Computed values

With r2SCAN+rVV10, we obtain for orthorhombic PbIn₂Te₂Se₂ (Cccm) a volume of 31.5 Å³/atom.
With r²SCAN, we obtain for monoclinic Sr₂PdAu₂ (C2/m) a permittivity at 633 nm (ε1) of -0.32 and a permittivity at 633 nm (ε2) of 10.
Calculations on hexagonal BaRu₂In₉ (P6/mmm) with r²SCAN yield a wavelength (dip in reflectance) of 650 nm and a reflectance (dip in reflectance) of 55 %.
With r²SCAN, we obtain for tetragonal La₂Bi₂Ti₃O₁₂ (I4/mmm) a computed least direct gap slope with log volume of 0.74 eV and a hydrostatic bulk modulus of 140 GPa.
Calculations on triclinic Au₄GaSb (P-1) with r²SCAN yield an electrons per atom (filled shells, Sb 5s) of 1.9, a band centre from the Fermi level (filled shells, Sb 5s) of -9.36 eV, an electrons per atom (filled shells, Sb 5p) of 3.4 and a band centre from the Fermi level (filled shells, Sb 5p) of -3.97 eV.
With r²SCAN, we obtain for Sc2SbS (R-3m) a nearest neighbours (Sc–S) of 2.66 Å and a nearest neighbours (Sc–Sb) of 2.89 Å.
Calculations on FrYHgSe3 (Cmcm) with r2SCAN+rVV10 yield a nearest neighbours (Hg–Se) of 2.60 Å, a nearest neighbours (Y–Se) of 2.90 Å and a nearest neighbours (Fr–Se) of 3.67 Å.
Calculations on orthorhombic CaY₂Mg₂ (Cmcm) with r²SCAN yield an elastic constant (C11) of 50.9 GPa, an elastic constant (C12) of 34.4 GPa, an elastic constant (C13) of 23.0 GPa, an elastic constant (C22) of 71.5 GPa, an elastic constant (C23) of 3.7 GPa and an elastic constant (C33) of 74.8 GPa.
With r²SCAN, we obtain for rhombohedral Ca₂Mg₂Zn (R-3m) an absorption of a small sphere in water (400 to 700 nm) of 23 μm²/μm³ and an absorption of a small sphere in water (700 to 1350 nm) of 3.2 μm²/μm³.
Calculations on La7Sn3 (C2/m) with r²SCAN yield a reflectance (450 nm) of 52 %, a reflectance (550 nm) of 55 %, a reflectance (633 nm) of 57 % and a reflectance (650 nm) of 57 %.
Calculations on monoclinic Fe₂GaCl₈ (Cm) with r2SCAN+U+rVV10 yield a field gradient Vzz (Ga) of 4.14 ×10²¹ V/m², a field gradient's asymmetry (Ga) of 0.15, a quadrupole coupling size (Ga) of 17.1 MHz and a highest NQR line (Ga) of 8.60 MHz.
With r²SCAN, we obtain for monoclinic Sr₂ScNpS₆ (P2₁/c) a formation energy of -2.06 eV/atom.
With r²SCAN, we obtain for CrFeAl12 (Amm2) a plasma frequency of 3.09 eV, a rms Fermi velocity of 4.50 ×10⁵ m/s, a resistivity times mean free path of 25.0 ×10⁻¹⁶ Ω m², a lowest plasma frequency of 2.78 eV, a highest plasma frequency of 3.54 eV and a resistivity times mean free path along best axis of 19.7 ×10⁻¹⁶ Ω m².
With r2SCAN+U+rVV10, we obtain for cubic Fr₂NaMoI₆ (Fm-3m) a volume of 41.5 Å³/atom.
Calculations on monoclinic Ag₃ZnF₆ (P2₁/c) with r²SCAN yield an electrons per atom (filled shells, Ag 4d) of 9.7, a band centre from the valence band top (filled shells, Ag 4d) of -1.35 eV, an electrons per atom (filled shells, Zn 3d) of 9.9, a band centre from the valence band top (filled shells, Zn 3d) of -4.15 eV, an electrons per atom (filled shells, F 2p) of 5.7 and a band centre from the valence band top (filled shells, F 2p) of -3.85 eV.
With r2SCAN+rVV10, we obtain for trigonal CsNaNpBr₆ (P-31c) an effective density of valence states at 300 K of 1.6e+21 per cm³, a distance to the next valence band of its spin of 0.00 eV and a distance to the valence top of the other spin of 0.62 eV.
Calculations on orthorhombic Hf₆Co₅Ru (Immm) with r²SCAN yield a nearest neighbours (Hf–Co) of 2.74 Å and a nearest neighbours (Hf–Ru) of 2.76 Å.
With r²SCAN, we obtain for Sc4Ir2PdGa (R-3m) a wavelength (dip in reflectance) of 430 nm and a reflectance (dip in reflectance) of 32 %.
Calculations on monoclinic NH₄NiGa₂(PO₄)₃·2H₂O (C2/c) with r2SCAN+U yield an electrons per atom (filled shells, N 2p) of 4.2, a band centre from the valence band top (filled shells, N 2p) of -7.23 eV, an electrons per atom (filled shells, H 1s) of 0.4, a band centre from the valence band top (filled shells, H 1s) of -7.21 eV, an electrons per atom (filled shells, Ni 3d) of 8.2 and a band centre from the valence band top (filled shells, Ni 3d) of -2.02 eV.
With r²SCAN, we obtain for hexagonal Ti₂PdAs₂ (P6₃/mmc) an interband ε2 (3 eV) of 11 and an interband ε2 (5 eV) of 8.7.
With r²SCAN, we obtain for Ti2CrCo (Fm-3m) a volume of 14.1 Å³/atom.
With r²SCAN, we obtain for monoclinic Ca₈RuAg₂ (Cm) an electrons per atom (filled shells, Ru 4d) of 8.5, a band centre from the Fermi level (filled shells, Ru 4d) of -1.24 eV, an electrons per atom (filled shells, Ag 4d) of 9.9 and a band centre from the Fermi level (filled shells, Ag 4d) of -5.04 eV.
With r²SCAN, we obtain for orthorhombic NiPdTe₃ (Cmc2₁) an electrons per atom (filled shells, Te 5p) of 4.2 and a band centre from the Fermi level (filled shells, Te 5p) of -3.89 eV.
With r²SCAN, we obtain for orthorhombic Mg₆IrAu₅ (Cmmm) a colour CIELAB (L*) of 90, a colour CIELAB (a*) of 0.00, a colour CIELAB (b*) of 2 and a colour CIELAB (C*) of 2.